Calculated properties

* LuBiSc2O6 (space group P4/mmm): MACE-MPA-0 (machine-learned potential) cell volume per atom 13.1 Å3/atom
* Mg2HfSnO6 (space group #123): r²SCAN+rVV10 calculated direct gap E_g,dir 1.861 eV